DFT results

DFT-r2SCAN gives the (110) surface of Mg2Cr2O7 (space group C2/m) (14.8 Å film) a magnetic moment of 0.18 μB per atom.
DFT-PBEsol gives ScHf2NiCu2Al3 (space group Amm2, #38) a lowest optical phonon at the zone centre (negative if imaginary) of 106.3 cm⁻¹.